With r²SCAN+rVV10, we obtain for trigonal MgCl₂ (0001) on orthorhombic K₂PtS₂ (011) a work of separation of 0.210 J/m², a shortest distance across of 3.21 Å and an interface dipole of -0.0908 eV. With r²SCAN+rVV10 with HSE06 band edges, we obtain for the rhombohedral RbNdS₂ (10-14)/half-Heusler YNiSb (110) heterojunction (remark: 4f levels left out) a valence offset (film less substrate) of -2.15 eV and a conduction offset (film less substrate) of 0.522 eV. With r²SCAN, we obtain for cubic Co₃Ni (space group Pm-3m) a shear modulus of 87 GPa and a Young's modulus of 230 GPa. With r²SCAN+rVV10 with HSE06 band edges, we obtain for I4/mmm Ba4As2O(001) on R-3m NaYS2(10-14) a valence offset (film less substrate) of 1.77 eV and a conduction offset (film less substrate) of -0.278 eV. With r²SCAN+rVV10, we obtain for cubic ZrOS (110) on cubic SrTiO₃ (110) a work of separation of 1.52 J/m², a shortest distance across of 2.08 Å and an interface dipole of 1.82 eV. With r²SCAN+rVV10, we obtain for monoclinic BiS₂ (10-1) on cubic CdS (100) a work of separation of 1.02 J/m², a shortest distance across of 2.46 Å and an interface dipole of -0.00719 eV. Calculations on fcc Cu (110) on rhombohedral IrF₃ (10-14), fit 2 with r²SCAN+rVV10 yield a shortest distance across of 2.09 Å and an interface dipole of -2.52 eV. With r²SCAN+rVV10 with HSE06 band edges, we obtain for a vertical MoSe₂/PdSe₂ heterostructure of monolayers (remark: this method failed a lab check: barrier for holes) a hole barrier from the lower sheet into the upper of -0.328 eV. Calculations on a trigonal TiTe₂ (0001) contact on trigonal MgAl₂C₂ (0001) with r²SCAN+rVV10 with HSE06 band edges (remark: this method failed a lab check: a barrier's change between two metals on one substrate) yield an electron barrier of 2.27 eV and a hole barrier of 0.252 eV. Calculations on orthorhombic GeS (001) on cubic SrO (100) with r²SCAN+rVV10 yield a work of separation of 0.812 J/m², a shortest distance across of 1.87 Å and an interface dipole of 2.02 eV. With r²SCAN+rVV10 with HSE06 band edges, we obtain for a face-centered cubic Al (100) contact on tetragonal Zn₃P₂ (001) (remark: this method failed a lab check: a barrier's change between two metals on one substrate) an electron barrier of 0.535 eV and a hole barrier of 0.636 eV. As measured, Al on Zn3P2 has a Schottky barrier for holes of 0.75 eV (single crystal, 1e+17 carriers per cm³, 300 K, C-V). Calculations on amorphous CaO/GaN with dielectric-dependent PBE0 (remark: a learned potential made the glass) yield a calculated insulator gap of 4.77 eV.